Calculated properties

At the r2SCAN with the gap of HSE06, with independent particles level, AlSi$_{4}$C$_{4}$N [#26] shows a largest principal static electronic refractive index n(0) of 2.45 and an E$_{0}$ (Wemple-DiDomenico model) of 8.4 eV.
According to r2SCAN+rVV10 with the gap of HSE06, with independent particles, ordered In$_{0.2}$Al$_{0.8}$As [#4] has a largest principal static electronic refractive index n(0) of 2.95 and an E$_{0}$ (Wemple-DiDomenico model) of 4.8 eV.
According to r2SCAN with the gap of HSE06, with independent particles, ordered Sn$_{0.5}$Ge$_{0.5}$O$_{2}$ [#88] has a largest principal static electronic refractive index n(0) of 2.02 and an E$_{0}$ (Wemple-DiDomenico model) of 8.9 eV.
At the r2SCAN with the gap of HSE06, with independent particles level, BaLaLuTiO6 [Pc] shows a largest principal static electronic refractive index n(0) of 2.12 and an E$_{0}$ (Wemple-DiDomenico model) of 8.9 eV.
At the r2SCAN+rVV10 with the gap of HSE06, with independent particles level, AlSiS$_{3}$ [#162] shows a largest principal static electronic refractive index n(0) of 2.55 and an E$_{0}$ (Wemple-DiDomenico model) of 6.5 eV.
According to r2SCAN with the gap of HSE06, with independent particles, BeThO$_{3}$ [#221] has a largest principal static electronic refractive index n(0) of 2.23 and an E$_{0}$ (Wemple-DiDomenico model) of 9.5 eV.
According to r2SCAN with the gap of HSE06, with independent particles, SrCaSn$_{2}$O$_{6}$ [#26] has a largest principal static electronic refractive index n(0) of 1.93 and an E$_{0}$ (Wemple-DiDomenico model) of 9.6 eV.
At the r2SCAN with the gap of HSE06, with independent particles level, Be5Si2N6 [C222] shows a largest principal static electronic refractive index n(0) of 2.04 and an E$_{0}$ (Wemple-DiDomenico model) of 11.6 eV.
At the r2SCAN+rVV10 with the gap of HSE06, with independent particles level, Lu$_{2}$ZrS$_{5}$ [#62] shows a largest principal static electronic refractive index n(0) of 2.89 and an E$_{0}$ (Wemple-DiDomenico model) of 5.3 eV.